{"compound": "ScMn2Al5", "space_group": "I4/mmm", "method": "DFT-r2SCAN", "formation enthalpy [eV per atom]": -0.39}
{"compound": "C8H6N2S3", "space_group": "P21/c", "method": "r2SCAN+rVV10", "formation enthalpy [eV per atom]": 0.00}